First-principles data

When the gas-phase reaction CH₂(SiCl₃)₂⁻ → SiCl₃CH₂⁻ + SiCl₃ (parent molecule: bis(trichlorosilyl)methane) is calculated with ωB97M-V//ωB97X-D3(BJ) (remark: not checked against measurements), the ΔE_diss(0 K) is 2.48 eV.
When a C_O center in beta-Ga₂O₃ (No. 12) (charge -1, at a 3-fold site of O, Cs symmetry, local vibrational mode: the 2nd highest of 2) is calculated with r2SCAN meta-GGA (remark: its lab check passed, but had no case like this), the wave number within the harmonic approximation is 859 cm^-1 and the harmonic frequency with ¹³C substituted for ¹²C at the defect C atom is 829 cm^-1.
We ran B3LYP-D4/C-PCM on the second transition state in the aqueous cleavage of the Si-O bond of Si(OSiH3)(OH)2-OSiH3 (a cluster model of SiO2) by HO2⁻ (keeping its O-O bond) (3 further explicit waters, etchant at 1 mol/L, associative path; at this point: Si-O breaks) and found that its Si-O bond distance (bond to the leaving group) is 2.391 Å and its unsigned wavenumber of the imaginary mode is 171 cm^-1.
When a surface Hf atom (bonded to 6 O, and to O of the adsorbate; 1.8 Å below the adsorbate-free surface's top heavy atom) beside intact adsorbed EtOH on hydroxylated monoclinic HfO₂(1̄11) surface (2.3 terminal OH/nm², 2.3 bridging OH/nm²) (adsorbed at a surface density of 0.76 × 10¹⁴ per cm²) is calculated with r2SCAN ΔSCF on r2SCAN+rVV10 geometries (remark: its lab check passed, but had no case like this; less sure for a transition metal in a compound), the Hf 4f7/2 chemical shift referenced to the substrate's own Hf 4f7/2 line is 0.16 eV, the Hf 4f7/2 CLS in the initial-state approximation, relative to the substrate peak is 0.09 eV and the Hf 4f7/2 core-level shift from the substrate line (final-state part only) is 0.07 eV.
When the reaction O-H* + HfCl4 → O-HfCl3* + HCl (first ligand exchange) on amorphous InGaZnO4 with 6.9 OH per nm² (1.16 nm² cell) is calculated with HSE06-D3(BJ)//r2SCAN+rVV10 (remark: not checked against measurements; one patch of a glass that a learned potential made), the reaction energy ΔE, separated reactants → separated products is -1.49 eV, the reaction energy ΔE, separated reactants → adsorbed products (before desorption) is -1.97 eV and the energy of desorption of the gaseous product is 0.47 eV.
When the gas-phase dissociative electron attachment e⁻ + Si(O)MeF → SiMeF⁻ + O is calculated with PBE0-D3(BJ)//ωB97X-D3(BJ) (remark: not checked against measurements), the thermodynamic threshold energy at 0 K is 5.60 eV.
We ran LAK on r2SCAN geometries on a Zn atom (neighbours O at 1.85, 1.87 and 1.97 Å; nearest metal Zn at 2.98 Å; 2.33 Å from the defect) at an O vacancy (charge +2; the missing O was bonded to 2 In and 2 Zn; nearest metals Zn at 2.3 Å, In at 2.5 Å, In at 2.7 Å, Zn at 3.1 Å and Zn at 3.2 Å) in amorphous In-Zn oxide (In:Zn = 1:1) (remark: such values missed their lab check; a learned potential made the glass) and found that its nuclear quadrupole coupling constant C_Q of ⁶⁷Zn is 54.9 MHz and its EFG asymmetry parameter η is 0.49.
We ran ωB97M-V/SMD//B3LYP-D4 on the first transition state in the aqueous cleavage of the Ga-P bond of GaCl2(H2O)-PH2 (a cluster model of GaP) by acid hydrolysis with H3O⁺ (3 further explicit waters, etchant at 1 mol/L, hydrolysis; at this point: H transfer) and found that its WBI(Ga–P_leaving) is 0.81, its charge of the central Ga in Knizia's intrinsic atomic orbital scheme is 0.85 e and its IAO-derived partial atomic charge on the P being displaced is 0.07 e.
When Ru grown pseudomorphically on Ni(100) is calculated with DFT (PBEsol) (remark: the same calculation in r2SCAN+rVV10 missed its lab check on wetting; the program warned about an electronic state), the layer-resolved formation energy per atom, ML 2, relative to unstrained bulk metal is 0.69 eV, the layer-resolved formation energy per atom, ML 3, relative to unstrained bulk metal is 0.49 eV and the ΔE_bury per atom (first ML beneath one substrate layer) is -0.07 eV.
We ran ωB97M(2)//PBE0-D3(BJ) on the gas-phase reaction SiH3Cl → SiHCl + H2 (remark: the same calculation in ωB97M-V missed its lab check) and found that its single-step enthalpy barrier at 298 K is 272.2 kJ/mol.
When the reaction [C2F3O2]* + MoO2Cl2 → Cl* + [C2F3O2]MoO2Cl at a full inhibitor layer of CF3COOH (bound by CF3COOH + OH* → C2O2F3* + H2O; 3.4 per nm²), less one molecule per cell, on OH-terminated amorphous SiO₂ (4.1 OH nm⁻²) (1.45 nm² supercell) is calculated with r2SCAN+rVV10 (remark: an unconfirmed saddle; one patch of a glass that a learned potential made; the slab has a lower form), the reacting Mo-O distance at the transition state is 2.19 Å, the reacting Cl-Si distance at the transition state is 2.21 Å, the reacting Mo-Cl distance at the transition state is 2.71 Å and the reacting O-Si distance at the transition state is 2.00 Å.
When a free-standing (100) film of 8 cation layers cut from antipolar orthorhombic (Pbca) Hf0.5Zr0.5O2 (indexed on a 10.0 × 5.2 × 5.1 Å cell, Hf and Zr in alternate planes, bare) is calculated with one-shot HSE06 on r2SCAN+rVV10 orbitals and geometries (remark: not checked against measurements), the surface energy γ (mean of both faces) is 1.85 J/m², the energy with respect to the bulk monoclinic (P21/c) phase is 436.8 meV per cation and the bulk energy of the parent phase with respect to monoclinic P21/c bulk is 54.8 meV per cation.